Computed values

Formula & Case & Theory & Remark & Result \\
\hline
the reaction Ru(EtCp)2* → Ru(cyclo[C(CHCH3)CHCHCHCH])(EtCp)* + H* on Ru(0001) precovered with 0.6 (EtCp) per nm² & 1.59 nm² cell & harmonic transition-state theory on optB88-vdW//rev-vdW-DF2 & the same calculation in rev-vdW-DF2 missed its lab check on clean surfaces' barriers; any barrier to entering the layer is left out; may be too fast, as any rise to the separated fragments isn't counted & log10(s$_r$) at 300 °C, with s$_r$ the reactive sticking coefficient without blocking by the layer 0.0 \\
the reaction C2H2* → 2 CH* on Rh(111) precovered with 23.8 B per nm² & 1.01 nm² cell & harmonic transition-state theory on optB88-vdW//rev-vdW-DF2 & the same calculation in rev-vdW-DF2 missed its lab check on clean surfaces' barriers; the layer has a lower arrangement that the search missed; the surface itself rearranges; counts from the reactant's rearranged layer; the top may be too high, as its layer is in a higher form than the reactant's & log10 of the probability of reaction per surface impingement from the gas at 300 °C 0.0 \\
breakdown of Zn(C$_2$H$_5$)$_2$* into Zn(C$_2$H$_5$)* and C$_2$H$_5$* on an Mo(110) surface carrying a preadsorbed F layer of 10.7 atoms per nm² & simulation cell of 1.12 nm² in the surface plane & harmonic transition-state theory on RPBE//rev-vdW-DF2 & the layer has a lower arrangement that the search missed; the layer rearranges into a higher form than its reference, and a lower one may exist; no saddle, as the path falls straight to the products; may be too fast, as any rise to the separated fragments isn't counted & log10(s$_r$) at 300 °C, with s$_r$ the reactive sticking coefficient without blocking by the layer -6.9 \\